r²SCAN-D4//ωB97X-D3(BJ) gives the gas-phase dissociative electron attachment e⁻ + AlH(NCO) → AlH⁻ + NCO (remark: not checked against measurements) a minimum energy thermochemically required for the reaction at 0 K of 3.63 eV.
ωB97M-V//ωB97X-D3(BJ) predicts that the gas-phase dissociative ionization e⁻ + OsMe3 → OsMe2⁺ + CH3 + 2 e⁻ (remark: not checked against measurements) has a minimum energy thermochemically required for the reaction at 0 K of 10.09 eV.
ωB97M-V//ωB97X-D3(BJ) predicts that the electron-attachment-induced cleavage of vapor-phase SeCl<sub>3</sub> into neutral SeCl<sub>2</sub> and the atomic chlorine anion (remark: not checked against measurements) has a minimum energy thermochemically required for the reaction at 0 K of -2.57 eV.
r²SCAN-D4//ωB97X-D3(BJ) predicts that the ion-pair process e⁻ + BBr<sub>3</sub>(CO) → [BBr<sub>3</sub>]⁻ + [CO]⁺ + e⁻ (gas phase) (remark: not checked against measurements) has a minimum energy thermochemically required for the reaction at 0 K of 13.06 eV.
CCSD(T)//ωB97X-D3(BJ) predicts that the gas-phase dissociative electron attachment e⁻ + AlCl3(NCMe) → AlCl2(NCMe) + Cl⁻ (NCMe: acetonitrile) (remark: not checked against measurements) has a minimum energy thermochemically required for the reaction at 0 K of 1.82 eV.
r²SCAN-D4//ωB97X-D3(BJ) gives dissociative ionization of gaseous OH by electron impact to give O + H⁺ + 2 e⁻ (remark: not checked against measurements) a minimum energy thermochemically required for the reaction at 0 K of 18.04 eV.
ωB97M-V//ωB97X-D3(BJ) gives the dissociative (e,2e) reaction of gas-phase SnCl<sub>3</sub>(NSi<sub>2</sub>H<sub>6</sub>) leading to neutral SnCl<sub>3</sub> and structurally rearranged NSi<sub>2</sub>H<sub>6</sub>⁺ (remark: not checked against measurements) a minimum energy thermochemically required for the reaction at 0 K of 9.05 eV.
B2GP-PLYP-D3(BJ)//ωB97X-D3(BJ) predicts that the gas-phase dissociative electron attachment e⁻ + GeCl2(py) → GeCl(py)⁻ + Cl (py: pyridine) (remark: not checked against measurements) has a minimum energy thermochemically required for the reaction at 0 K of 3.24 eV.
r²SCAN-D4//ωB97X-D3(BJ) gives the gas-phase dissociative ionization e⁻ + BMe2(O2CH) → BMe(O2CH)⁺ + CH3 + 2 e⁻ (remark: not checked against measurements) a minimum energy thermochemically required for the reaction at 0 K of 10.43 eV.
CCSD(T)//ωB97X-D3(BJ) gives gas-phase negative ion formation via e⁻ + AlCl₂(PH₃) → AlCl(PH₃) + Cl⁻ (remark: not checked against measurements) a minimum energy thermochemically required for the reaction at 0 K of -0.12 eV.
ωB97M-V//ωB97X-D3(BJ) predicts that the gas-phase dissociative ionization e⁻ + SnMe(OH)2 → Sn(OH)2 + CH3⁺ + 2 e⁻ (remark: not checked against measurements) has a minimum energy thermochemically required for the reaction at 0 K of 10.52 eV.
PBE0-D3(BJ)//ωB97X-D3(BJ) gives the gas-phase dissociative ionization e⁻ + Mg(tBu)Cl → MgCl + tBu⁺ + 2 e⁻ (remark: not checked against measurements) a minimum energy thermochemically required for the reaction at 0 K of 8.58 eV.
CCSD(T)//ωB97X-D3(BJ) gives the gas-phase ion-pair formation e⁻ + YMe2(OH) → YMe(OH)⁺ + CH3⁻ + e⁻ (remark: not checked against measurements) a minimum energy thermochemically required for the reaction at 0 K of 8.46 eV.
PBE0-D3(BJ)//ωB97X-D3(BJ) predicts that the dissociative (e, 2e) ionization of an isolated (CuBr)2 cluster into CuBr⁺ and CuBr (remark: not checked against measurements) has a minimum energy thermochemically required for the reaction at 0 K of 11.76 eV.
PBE0-D3(BJ)//ωB97X-D3(BJ) gives the gas-phase ion-pair formation e⁻ + Sn(nBu)Cl2 → SnCl2⁻ + nBu⁺ (rearranged) + e⁻ (remark: not checked against measurements) a minimum energy thermochemically required for the reaction at 0 K of 6.35 eV.
B2GP-PLYP-D3(BJ)//ωB97X-D3(BJ) gives the gas-phase dissociative ionization e⁻ + VO(NH2) → V(NH2) + O⁺ + 2 e⁻ (remark: not checked against measurements) a minimum energy thermochemically required for the reaction at 0 K of 20.14 eV.